| compound | symmetry | system | functional | remark | result |
|---|---|---|---|---|---|
| BaZnCu2P2 | P-3m1 | - | SevenNet-0 (machine-learned potential) | - | energy of formation -0.45 eV per atom |
| Sn2PtS6 | P-3m1 | - | r2SCAN+rVV10 | - | energy of formation -0.55 eV per atom |
| Ti3Nb2VGeSi2 | Amm2 | - | PET-MAD-S 1.6 (machine-learned potential) | - | shear modulus (Hill average) 86.27 GPa; Young's modulus (Hill average) 219.9 GPa; Poisson's ratio (Hill average) 0.274; longitudinal speed of sound in a polycrystal 6.804 km/s; transverse speed of sound in a polycrystal 3.795 km/s; elastic Debye temperature 502.6 K |
| Hg3S2Te | Imm2 | - | PBEsol | doubtful: it relaxed to a cell whose proportions differ from the given one's by over 8% | volume 28.3 Å³ per atom |
| 1T-NbSe2 | - | - | LDA | - | energy of formation -0.88 eV per atom |
| CuFeBr2I2 | P1 | +2% biaxial strain in the (001) plane, other dimensions held | r2SCAN+rVV10 | - | largest spin moment on one atom 3.723 μB; energy relative to the unstrained cell 1.980 meV/atom; mean in-plane stress, positive in tension 0.472 GPa |
| Ti4TaC5 | I4/m | - | HSE06 | - | elastic constant C33 601.2 GPa; elastic constant C44 219.9 GPa; Poisson's ratio (Hill average) 0.196; longitudinal speed of sound in a polycrystal 9.162 km/s; transverse speed of sound in a polycrystal 5.634 km/s; elastic Debye temperature 853.6 K |
| delafossite PdCoO2 | R-3m | - | r²SCAN | - | volume 10.3 Å³ per atom |
| NbMoWReSe8 | Pmm2 | -0.75% biaxial strain in the (010) plane | GFN1-xTB (tight binding) | - | density of states within about 0.4 eV of the Fermi level 0.470 states/eV per atom; energy relative to the unstrained cell 0.641 meV/atom; mean in-plane stress, positive in tension -0.920 GPa |
| Sr2ReCdO6 | Fm-3m | - | LDA+U | - | largest spin moment on one atom 0.391 μB |
| HgZnSn2Sb4 | Aem2 | - | MACE-MPA-0 (machine-learned potential) | - | bulk modulus 40 GPa |
| Ge2SnSeTe2 | Immm | - | PET-OMat-S (machine-learned potential) | without LO-TO splitting | top optical phonon 120 cm⁻¹ |
| CsRbOsO4 | C2 | - | TM | - | mean electron mass 3.13 electron masses |
| Re5Ga | Cmmm | - | MS-B86bl | - | density of states within about 0.2 eV of the Fermi level 0.941 states/eV per atom |
| MgHg4S4Se | Imm2 | - | PBEsol | - | shear modulus (Hill average) 15.51 GPa; Young's modulus (Hill average) 42.70 GPa; Poisson's ratio (Hill average) 0.376; longitudinal speed of sound in a polycrystal 3.410 km/s; transverse speed of sound in a polycrystal 1.519 km/s; elastic Debye temperature 173.3 K |
| Ca2Cr2O5 | P4/mmm | - | PBEsol | not the ground state | energy of formation -2.33 eV per atom |